Q: What does r2SCANh give for stannite-type Cu2HgSnTe4?
A: The theoretical largest eigenvalue gap in the neighborhood of the Fermi level is 0.446 eV and the theoretical energy gap between occupied and unoccupied states is 0.446 eV.

Q: What does r2SCAN give for a neutral Mo vacancy (V_Mo) in tetragonal Mo2CoNi in I4/mmm (32-atom supercell)?
A: The average DOS within approximately ±0.4 eV of the Fermi level is 0.747 states/eV per atom, the spin polarization near the Fermi level is 14.48 %, the M_tot per cell is 8.356 μ_B and the largest single-site spin moment (m_max) is 1.391 μ_B.